Simulation summary

hexagonal Pd6Si2Ge (P-62c) was studied in PW91 (remark: doubtful: it includes the strain energy of another functional's geometry), where its energy per atom referenced to the P-6 atomic arrangement equals 5.727 meV per atom.
Within DFT (PBEsol), trigonal Al3NPAs (P3m1) ([0001] axis strained uniaxially by +2.4%) is found to have a V/N of 17.7 Å3/atom.
SnZnO2 (R3m) was studied in DFT (PBE), where its electron effective mass m* equals 0.48 m_e.
Within DFT-LDA, monoclinic Ti2ZrPb3O9 (Pm) (remark: doubtful) is found to have an electron effective mass m* of 1.00 m_e.
L12 InAg3 ((111) plane strained biaxially by +1.6%, remaining dimensions unchanged) was studied in PBE+D3(BJ) (remark: doubtful), where its density of states N(E) averaged over approximately EF ± 0.2 eV equals 0.309 states/eV per atom.
hexagonal BiAu2 (P6_3/mmc) (at 1.5 GPa) was studied in DFT (PBEsol), where its volume change equals -1.333 %.
orthorhombic NiPdPtFe (Pmmm) was studied in DFT (PBE), where its Fermi velocity averaged over the Fermi surface equals 3.328 10⁵ m/s, its spin polarisation near the Fermi level equals -55.84 % and its max. atomic spin moment ms equals 3.260 μB.
rock salt tantalum(IV) carbide (Fm-3m) was studied in DFT (PBE) (remark: without LO-TO splitting), where its highest phonon wavenumber at q = 0 (without LO–TO splitting) equals 545 cm⁻¹.